DFT (r2SCAN) run on hcp Ru (20-21)[1-210] symmetric tilt grain boundary containing Sn, on the most open Ru site of the GB, 1 solute/0.72 nm² (remark: this method missed its lab check) finished: solute binding energy relative to a substitutional site in bulk Ru, negative if bound = -1.01 eV
hybrid DFT (HSE06) run on interstitial O in amorphous InGaZnO4 (cooled at 270 K/ps), at a site where it rests at charge 0 as a peroxide ion, with O bonded to Zn at 2.01 Å, Zn at 2.05 Å, In at 2.34 Å, and O bonded to Zn at 2.06 Å, Ga at 2.14 Å (remark: a learned potential made the glass; not checked against measurements, and a related check on crystals missed; a single hole may be bound too weakly; one site in one model; includes a lasting rearrangement of the glass; a lower form of another sort isn't counted) finished: Ec − ε(0/−1) = 0.52 eV, ε(0/−1) − Ev = 1.87 eV
harmonic transition-state theory on optB88-vdW//rev-vdW-DF2 run on the reaction HCOOH* → CHOH* + O* on Mo(321) precovered with 10.8 F per nm², 1.11 nm² cell (remark: the same calculation in rev-vdW-DF2 missed its lab check on clean surfaces' barriers) finished: log10 of the rate constant of the forward reaction in s⁻¹ at 200 °C = 8.8, log10 of the rate constant of the forward reaction in s⁻¹ at 300 °C = 9.3, log10 of the rate constant of the forward reaction in s⁻¹ at 400 °C = 9.7, common logarithm of the rate constant of the back reaction in s⁻¹ per site, at 300 °C and unit coverages = 4.8
LC-ωPBE-D3(BJ)/SMD//B3LYP-D4 with no outer waters run on binding of C2O4²⁻ to [Y(C2O4)(H2O)7]⁺ in water to give [Y(C2O4)2(H2O)4]⁻ and 3 H2O, ligand, in any protonation state: oxalate (remark: the same calculation in ωB97M-V/SMD missed its lab check; the method's mean absolute error on like measurements is 10.4 log units) finished: decadic logarithm of the complexation constant at 25 °C = 16.6